First-principles data

When ordered Mg0.25Cd0.75Se (P-43m) is calculated with G0W0 with spin-orbit coupling, the theoretical energy band gap is 2.26 eV.